When Ni3P(110) grown on Ag2BaS2(0001) is calculated with r2SCAN+rVV10, the shortest interatomic distance across the interface is 2.37 Å and the interfacial dipole energy is 0.544 eV.
When a vertical SrFI/HgI2 heterostructure of monolayers is calculated with r2SCAN+rVV10, the interlayer binding energy is 7.80 meV/Å², the interfacial distance is 3.79 Å and the interface dipole potential step is -0.0412 eV.
We ran r2SCAN+rVV10 on F-43m BAs(110) on Pnma GdScO3(001) and found that its interfacial work of separation is 2.16 J m-2, its shortest interatomic distance across the interface is 1.43 Å and its interfacial dipole energy is 3.38 eV.
When AlSb(110) with a SrBiO3(10-1) overlayer is calculated with r2SCAN+rVV10 with HSE06 band edges, the band offset VBM(SrBiO3) − VBM(AlSb) is -0.982 eV and the band offset CBM(SrBiO3) − CBM(AlSb) is -1.45 eV.